wurtzite AlN, N self-interstitial, charge -2, spin 1/2, about Cs symmetry, nucleus: Al with 4 N at 1.77 to 1.90 Å, 3.1 Å from the atom with the most spin; PBEsol on HSE06 geometries (remark: this charge is never the stable one; the isotropic part lacks core polarization); ²⁷Al isotropic hyperfine coupling constant -8.58 MHz; axial part b of the aluminum-27 hyperfine interaction (A∥ = A_iso + 2b) 1.29 MHz